Calculated properties

[PET-OMat-S (machine-learned potential)] LiBr (P42/mnm), Se substituting for Br, 1 in 16: substitution energy = 2.66 eV
[PET-OMAD-S (machine-learned potential)] mitrofanovite Pt₃Te₄, lithium atom occupying a platinum lattice site (Li_Pt) (next to 3 Pt and 3 Te), 1 in 12: substitution energy = 0.51 eV